The reaction N-H* + Ru(EtCp)2 → N-Ru(EtCp)* + EtCpH (Ru(EtCp)2 = bis(ethylcyclopentadienyl)ruthenium) at a full inhibitor layer of pivalic acid (bound by tBuCOOH + NH2* → C5H9O2* + NH3; 3.4 per nm²) on amorphous Si3N4, surface groups: 4.3 NH2/nm² + 4.3 NH/nm² (10 Pa gas pressure, 1.16 nm² cell) was studied in transition-state theory on optB88-vdW//r2SCAN+rVV10 (remark: not checked against measurements; a structure isn't fully relaxed; from a constrained structure, not a true saddle; its edge-sharing tetrahedra may be unusually reactive; one patch of a glass that a learned potential made; the final products' energy is unknown; the slab has a lower form; with estimated vibrations), where its log10 of the site-normalized net reaction rate in s⁻¹ at 150 °C, with competing channels neglected equals -107.5, its log10 of the site-normalized net reaction rate in s⁻¹ at 250 °C, with competing channels neglected equals -87.2 and its log10 of the site-normalized net reaction rate in s⁻¹ at 350 °C, with competing channels neglected equals -73.4. The reaction SiPh(OMe)3 → SiPh(OMe)2* + OMe* (SiPh(OMe)3 = trimethoxy(phenyl)silane) on bare (110) face of tungsten (10 Pa gas pressure, 1.13 nm² cell) was studied in transition-state theory on r2SCAN+rVV10 (remark: this method missed its lab check on sticking probabilities; crowded by its periodic images; the product can fall back, so it assumes a further step that takes 1 s), where its log10 of the site-normalized net reaction rate in s⁻¹ at 150 °C, with competing channels neglected equals 2.8, its log10 of the site-normalized net reaction rate in s⁻¹ at 250 °C, with competing channels neglected equals 2.2, its log10 of the site-normalized net reaction rate in s⁻¹ at 350 °C, with competing channels neglected equals 1.8 and its log10 of the site-normalized net reaction rate in s⁻¹ at 450 °C, with competing channels neglected equals 1.5. Within transition-state theory on r2SCAN+rVV10, the reaction O-H* + MoCl5 → O-MoCl4* + HCl at a full inhibitor layer of bis(dimethylamino)dimethylsilane (bound by SiMe2(NMe2)2 + H* → SiC4H12N* + C2H7N; 2.1 per nm²), less one molecule per cell, on amorphous SiO2 surface bearing 4.1 OH groups per nm² (10 Pa gas pressure, 1.45 nm² cell) (remark: not checked against measurements; one patch of a glass that a learned potential made; the reference layer relaxed to a lower form; the slab has a lower form; with estimated vibrations) is found to have a log10 of the site-normalized net reaction rate in s⁻¹ at 250 °C, with competing channels neglected of -0.7, a log10 of the site-normalized net reaction rate in s⁻¹ at 400 °C, with competing channels neglected of -0.7 and a log10 of the site-normalized net reaction rate in s⁻¹ at 550 °C, with competing channels neglected of -0.6. Within transition-state theory on optB88-vdW//r2SCAN+rVV10, the reaction B2H6 → B2H6* (in which its B-H bond parts) on amorphous Al2O3 with 7.2 OH per nm² (1.11 nm² cell, gas at 10 Pa) (remark: r2SCAN+rVV10 missed its lab check on sticking probabilities; includes a surface proton's move; one patch of a glass that a learned potential made; other bonds change too; the product can fall back, so it assumes a further step that takes 1 s; the slab has a lower form; with estimated vibrations) is found to have a log10 of the site-normalized net reaction rate in s⁻¹ at 150 °C, with competing channels neglected of -0.5, a log10 of the site-normalized net reaction rate in s⁻¹ at 250 °C, with competing channels neglected of -2.7, a log10 of the site-normalized net reaction rate in s⁻¹ at 350 °C, with competing channels neglected of -4.3 and a log10 of the site-normalized net reaction rate in s⁻¹ at 450 °C, with competing channels neglected of -5.4.